Calculated properties

| Crystal | Symmetry | Case | Theory | Remark | Result |
|---|---|---|---|---|---|
| Ir$_2$NiCuAl$_4$ | Cmmm | - | r2SCAN+rVV10 | - | average volume per atom 12.8 Å³/atom |
| TiZrGe | P4/nmm | - | MS0 | - | formation energy from the elements -0.48 eV atom⁻¹ |
| Nb4Co3Ir | I4/mmm | -1.5% uniaxial strain along [110] | GGA-PBEsol | - | lowest ω$_{opt}$(Γ) (< 0 if imaginary) 55.89 1/cm |
| HgSbO$_2$I | P2$_1$/m | - | HSE06+D3 | - | average bond length from Sb to its 4 closest atoms 2.092 Å |
| ordered RhZn$_2$Ge$_{0.5}$Si$_{0.5}$ | P$\bar{6}$m2 | - | HSE | - | formation energy from the elements -0.48 eV atom⁻¹ |
| CaCdO$_2$ | R$\bar{3}$m | - | PET-OMAD-S (machine-learned potential) | - | bulk modulus B 122 GPa |
| CaHfO$_3$ | R3c | - | HSE | doubtful: two programs disagree under PBEsol; without LO-TO splitting | highest phonon wavenumber at q = 0 (without LO–TO splitting) 799 1/cm |
| Na$_2$ThP$_2$ | P$\bar{3}$m1 | uniaxial strain ∥ [0001]: +4.5% | GGA-PBEsol | - | static k value 22.3 |
| TiSi2-type TiGe$_2$ | - | - | GGA-PBEsol | without LO-TO splitting | highest phonon wavenumber at q = 0 (without LO–TO splitting) 313 1/cm |
| ordered Cd$_{0.25}$Zn$_{0.75}$O | P$\bar{4}$m2 | uniaxial strain ∥ [001]: +1% | HSE | - | unit-cell edge length a 3.291 Å; cell parameter along the c axis 9.547 Å; D$_{calc}$ 5.984 g/cm^3; mean nearest-neighbor separation 2.011 Å; distance from zinc to the closest atom in its first coordination shell 1.987 Å; maximum distance from Zn to its first-shell neighbors 1.988 Å |
| ordered Al$_{0.5}$In$_{0.5}$Se$_2$ | C2/m | - | optPBE-vdW | doubtful: the gap is so narrow that the bands may be inverted | conduction-band effective mass 0.17 m₀ |
| AgAl$_4$ | R$\bar{3}$m | uniaxial strain ∥ [11$\bar{2}$0]: -1% | HSE | - | calculated VBM–CBM gap 0.00 eV |
| ZrAu | P4/nmm | - | MACE-MPA-0 (machine-learned potential) | - | average volume per atom 19.9 Å³/atom |
| La$_3$Au$_3$SbAs$_2$H$_3$ | R3 | - | r²SCAN | - | average volume per atom 19.6 Å³/atom |
| ordered In$_{0.25}$Al$_{0.75}$P$_{0.5}$As$_{0.5}$ | R3m | +2% isotropic strain within the (0001) plane | r2SCAN0 | - | calculated VBM–CBM gap 2.89 eV |
| ordered Mg$_{0.25}$Cd$_{0.25}$Zn$_{0.5}$S | P$\bar{4}$2m | -2% isotropic strain within the (001) plane | r²SCAN | without LO-TO splitting | highest phonon wavenumber at q = 0 (without LO–TO splitting) 369 1/cm |
| BaLa$_2$TiO$_6$ | C2/m | - | GGA-PBEsol | - | calculated smallest direct gap 3.070 eV |
| CaPtPb$_2$O$_6$ | Cmmm | - | DFT-LDA | without LO-TO splitting | highest phonon wavenumber at q = 0 (without LO–TO splitting) 628 1/cm |
| Ti₃AuN | Pm3̄m | biaxially strained by +3% in the (001) plane, cell otherwise fixed | GGA-PBEsol | - | electronic DOS in a window of about ±0.2 eV centered on the Fermi energy 0.937 states/eV per atom; degree of spin polarisation around E$_F$ 24.07 %; largest on-site spin moment 0.192 μ_B; strain energy 31.54 meV/atom; half-trace of the in-plane stress tensor (compression negative) 11.69 GPa |
| Tl2SnTe | I-42d | - | DFT-LDA | without LO-TO splitting | highest phonon wavenumber at q = 0 (without LO–TO splitting) 168 1/cm |
| FrPdSe$_2$ | Cmcm | - | HISS | - | calculated VBM–CBM gap 0.00 eV |
| Hf$_4$N$_3$O | Cmmm | - | GGA-PBEsol | - | electron-phonon resistivity at 300 K 23.2 μΩ·cm |
| HfZrGe | P4/nmm | - | PET-OMAD-S (machine-learned potential) | - | formation energy from the elements -0.67 eV atom⁻¹ |
| Cu₂ScLaO₄ | P3̄m1, No. 164 | - | GGA-PBEsol | - | C33 273.1 GPa; C44 11.91 GPa; isotropic Poisson ratio (VRH) 0.398; longitudinal wave velocity of the polycrystalline aggregate 5.506 km s⁻¹; S-wave velocity of the polycrystalline material 2.267 km s⁻¹; Debye temperature from elastic constants 308.1 K |